{"formula": "the aqueous cleavage of the Si-N bond of SiF3-NHCH3 (a cluster model of SiCN) by HF", "case": "3 further explicit waters, etchant at 1 mol/L, associative path", "xc": "LC-ωPBE-D3(BJ)/SMD//B3LYP-D4", "remark": "this method missed its lab check; in ωB97M-V/SMD it lies below a neighboring minimum, so is no barrier from that side", "ΔG(separated reactants → TS2) at 25 °C with 2 H transfers in TS2 [kJ/mol]": -6.9}
{"formula": "oxidation of the Si–H bond in the SiGe cluster model SiH(GeH₃)(OH)–H by HO₂⁻ in water", "case": "stepwise oxidative pathway, 1 M etchant, 3 added explicit waters", "xc": "ωB97M-V/C-PCM//B3LYP-D4", "remark": "this method missed its lab check; probably too high, as this functional overestimates saddles with a long O-O bond", "ΔG‡ of TS2 for H transfer with O–H formation, Si–H cleavage and O–O cleavage at 25 °C, measured from the separated reactants [kJ/mol]": 42.9}
{"formula": "HF₂⁻-induced splitting of Si(OH)₂F-OSiH₃ (SiO₂ model cluster) at its Si–O bond under aqueous conditions", "case": "6 added explicit waters, c(etchant) = 1 mol/L, along the associative path", "xc": "ωB97M-V/C-PCM//B3LYP-D4", "remark": "this method missed its lab check; in ωB97M-V/SMD it lies below a neighboring minimum, so is no barrier from that side", "ΔG(separated reactants → TS2) at 25 °C (H transfer) [kJ/mol]": 28.1}
{"formula": "H₂PO₄⁻-induced splitting of Si(CH₂SiH₃)(OH)₂-NHSiH₃ (SiCN model cluster) at its Si–N bond under aqueous conditions", "case": "3 added explicit waters, c(etchant) = 1 mol/L, along the associative path", "xc": "ωB97M-V/C-PCM//B3LYP-D4", "remark": "this method missed its lab check; in ωB97M-V/SMD it lies below a neighboring minimum, so is no barrier from that side", "Gibbs free energy of TS2 (Si–N bond cleavage) relative to the separated reactants at 25 °C [kJ/mol]": 2.5}
{"formula": "B–N bond rupture of B(NH₂)(OH)–NHB(NH₂)₂, a boron nitride cluster model, by water-solvated HF", "case": "3 added explicit waters, c(etchant) = 1 mol/L, along the associative path", "xc": "r2SCAN-D4/SMD//B3LYP-D4", "remark": "this method missed its lab check; in ωB97M-V/SMD it lies below a neighboring minimum, so is no barrier from that side", "ΔG(separated reactants → TS2) at 25 °C (H transfer) [kJ/mol]": -4.8, "Gibbs free energy of TS3 (H transfer) relative to the separated reactants at 25 °C [kJ/mol]": -3.8}
{"formula": "Si–Br bond scission in SiH₃-Br by F⁻(aq)", "case": "3 added explicit waters, c(etchant) = 1 mol/L, along the associative path", "xc": "PBE0-D3(BJ)/SMD//B3LYP-D4", "remark": "this method missed its lab check; no saddle was found, so a constrained structure stands in for it", "Gibbs free energy of TS2 (Si–Br bond cleavage) relative to the separated reactants at 25 °C [kJ/mol]": -30.0}
{"formula": "OH⁻-induced splitting of AlCl₂(H₂O)-AsH₂ (AlAs model cluster) at its Al–As bond under aqueous conditions", "case": "reactants plus 3 explicit H2O, etchant conc. 1 M, hydrolysis route", "xc": "r2SCAN-D4/SMD//B3LYP-D4", "remark": "this method missed its lab check; in ωB97M-V/SMD it lies below a neighboring minimum, so is no barrier from that side; includes the metal's uptake of water; the metal may hold too few waters", "ΔG(separated reactants → TS2) at 25 °C (H transfer) [kJ/mol]": -81.2}
{"formula": "the aqueous cleavage of the Si-Si bond of SiH2(SiH3)-SiH3 (a cluster model of silicon) by HF2⁻", "case": "2 further explicit waters, etchant at 1 mol/L, associative path", "xc": "ωB97M-V/SMD//B3LYP-D4", "remark": "this method missed its lab check; in ωB97M-V/SMD it lies below a neighboring minimum, so is no barrier from that side", "relative Gibbs energy of TS2 (Si-Si cleavage, 25 °C, separated reactants = 0) [kJ/mol]": 92.8}
{"formula": "GeH₂(GeH₃)-GeH₃ + F⁻ reaction in water (Ge-Ge cleavage, Ge cluster model)", "case": "direct reaction in 1 M etchant without forming an adduct, 6 extra explicit solvent waters", "xc": "PBE0-D3(BJ)/SMD//B3LYP-D4", "remark": "this method missed its lab check; no saddle was found, so a constrained structure stands in for it", "ΔG(separated reactants → transition state 2) for forming the Ge–O bond at 25 °C [kJ/mol]": 143.4}